CdSr3CaO5 (Cm)
functional: DFT-r2SCAN
energy of mixing from CdSr4O5 and CdCa4O5 in the C2/m structure: 14.74 meV/atom

cadmium strontium calcium oxide (CdSr$_2$Ca$_2$O$_5$) (Cm, #8)
functional: DFT-r2SCAN
energy of mixing from CdSr4O5 and CdCa4O5 in the C2/m structure: 18.41 meV/atom